First-principles data

## BaSe2Sr3Te2 (P4/nmm)
r2SCAN+rVV10 results
energy above competing phases: 36 meV/atom

## PtTeO3 (Pnma)
HSE06+D3 results
remark: with spin-orbit coupling
energy above competing phases: 94 meV/atom

## Li3Mg5O32Si2Ti14 (P1)
r2SCAN+U results
energy above competing phases: 29 meV/atom

## Ge2Pd6Te (P-62c)
r2SCAN+rVV10 results
energy above competing phases: 51 meV/atom
states at Fermi level: 0.42 per eV per atom

## Ca3HgZn2Al10Te20 (P1)
r²SCAN results
energy above competing phases: 33 meV/atom

## Ga3LiNi8O16 (Pm)
r²SCAN results
energy above competing phases: 25 meV/atom
states at Fermi level: 0.23 per eV per atom

## AsGa4P2Sb (Pc)
r2SCAN+rVV10 results
energy above competing phases: 36 meV/atom

## La2O3 (P42/nmc)
r²SCAN results
energy above competing phases: 40 meV/atom

## C3LaNb2 (Immm)
r²SCAN results
energy above competing phases: 42 meV/atom
states at Fermi level: 0.31 per eV per atom

## Mo2B9P13 (R3m)
r²SCAN results
energy above competing phases: 33 meV/atom

## C6Na2O6Zr9 (C2/m)
r²SCAN results
energy above competing phases: 37 meV/atom

## GeSe (P213)
r2SCAN+rVV10 results
energy above competing phases: 64 meV/atom